First-principles data

triclinic Zn2Cu4Ge2S4TeSe3 (space group P1) | HSE | mixing energy relative to Cu2ZnGeS2Te2 and Cu2ZnGeS2Se2 in the C2 structure 6.455 meV per atom